Calculated properties

Task: estimate the r2SCAN result for Ir (Fm-3m) (in tension along [100], other stresses relaxed) (remark: past the first instability in r2SCAN).
Answer: tensile Cauchy stress σ at a strain of 12.5% 44.7 GPa, tensile Cauchy stress σ at a strain of 15% 48.1 GPa, tensile Cauchy stress σ at a strain of 17.5% 50.2 GPa, tensile Cauchy stress σ at a strain of 20% 51.3 GPa, tensile Cauchy stress σ at a strain of 22.5% 51.5 GPa and tensile Cauchy stress σ at a strain of 25% 51.4 GPa